Computed values

isolated Mo adatom on Mo(110) with in-surface Pb at a concentration of 1/4 ML
functional: RPBE
remark: the same calculation in r2SCAN+rVV10 missed its lab check on metal adatoms; the adatom is metastable, as it's lower once it enters or rearranges the surface; the added element's arrangement is assumed
adsorption energy relative to the free atom (negative = bound): -3.952 eV

a single Co adatom on bare CoSi2(111), ending in a Si-Co-Si trilayer
functional: rev-vdW-DF2
remark: the same calculation in r2SCAN+rVV10 missed its lab check on metal adatoms
adsorption energy relative to the free atom (negative = bound): -5.572 eV

isolated Cu(ads) on biaxially strained Ir(111) (ε = −1.5%, compressive)
functional: r2SCAN+rVV10
remark: this method missed its lab check on metal adatoms
adsorption energy relative to the free atom (negative = bound): -3.632 eV

single Mo adatom on the W_0.75Ir_0.25 top layer of W(110)
functional: RPBE
remark: the same calculation in r2SCAN+rVV10 missed its lab check on metal adatoms; the added element's arrangement is assumed
adsorption energy relative to the free atom (negative = bound): -5.077 eV

a single W adatom on graphene
functional: r2SCAN+rVV10
remark: this method missed its lab check on metal adatoms; functionals disagree on its spin
adsorption energy relative to the free atom (negative = bound): -0.584 eV

lone Pd ad-atom on Pt(110)
functional: r2SCAN+rVV10
remark: this method missed its lab check on metal adatoms; the slab's magnetism may be an artefact
adsorption energy relative to the free atom (negative = bound): -4.496 eV

single Co adatom on the Cu_0.75Al_0.25 top layer of Cu(111)
functional: r2SCAN+rVV10
remark: this method missed its lab check on metal adatoms; the added element's arrangement is assumed
adsorption energy relative to the free atom (negative = bound): -3.231 eV

lone F ad-atom on Ru(0001)
functional: r2SCAN+rVV10
remark: not checked against measurements; the program warned about an electronic state
adsorption energy relative to the free atom (negative = bound): -4.179 eV